Simulation summary

rhombohedral molybdenum(IV) sulfide, point defect Ba(Mo) | DD-RSH-CAM (remark: a further charge may be stable) | highest stable charge: 0.00 e
rhombohedral barium titanium oxide, point defect Er(Ti) | DFT-HSE06 (remark: not checked against measurements) | highest stable charge: 1 e | lowest stable charge: -1 e